Simulation summary

4H-SiC (P63mc), Sr on Si's site, 4H polytype, quasi-cubic (k) Si site, charge -2 by r2SCAN → off-center displacement of Sr 0.03 angstrom